We ran r2SCAN meta-GGA on Zn on Ba's site in tetragonal BaTiO3 (space group P4mm) (remark: the perfect host is probably unstable at 0 K) and found that its distance from the Zn atom to its nearest neighbour, O (charge +1) is 1.92 Å, its displacement of the Zn atom from the lattice site (charge +1) is 1.33 Å, its distance from the Zn atom to its nearest neighbour, O (charge 0) is 2.03 Å and its displacement of the Zn atom from the lattice site (charge 0) is 1.13 Å. We ran DD-RSH-CAM on a Zn interstitial defect in alpha-quartz germanium dioxide and found that its distance from the Zn atom to its nearest neighbour, O (charge +2) is 1.98 Å and its distance from the Zn atom to its nearest neighbour, O (charge 0) is 1.81 Å. When a Zn interstitial defect in HZO (space group Cmmm) is calculated with DD-RSH-CAM, the distance from the Zn atom to its nearest neighbour, O (charge +2) is 1.92 Å, the distance from the Zn atom to its nearest neighbour, O (charge +1) is 1.91 Å and the distance from the Zn atom to its nearest neighbour, O (charge 0) is 1.91 Å. We ran DD-RSH-CAM on Zn on Hf's site in HfSiO4 (space group I41/amd) (remark: this charge state isn't settled) and found that its distance from the Zn atom to its nearest neighbour, O (charge +2) is 1.85 Å, its displacement of the Zn atom from the lattice site (charge +2) is 0.63 Å, its distance from the Zn atom to its nearest neighbour, O (charge +1) is 1.87 Å, its displacement of the Zn atom from the lattice site (charge +1) is 0.42 Å, its distance from the Zn atom to its nearest neighbour, O (charge 0) is 2.00 Å and its displacement of the Zn atom from the lattice site (charge 0) is 0.35 Å. We ran r2SCAN meta-GGA on Zn on La's site in hexagonal La2O3 (space group P-3m1) and found that its distance from the Zn atom to its nearest neighbour, O (charge +1) is 1.95 Å, its displacement of the Zn atom from the lattice site (charge +1) is 0.55 Å, its distance from the Zn atom to its nearest neighbour, O (charge -1) is 1.99 Å, its displacement of the Zn atom from the lattice site (charge -1) is 0.73 Å, its distance from the Zn atom to its nearest neighbour, O (charge -3) is 2.59 Å and its displacement of the Zn atom from the lattice site (charge -3) is 0.35 Å.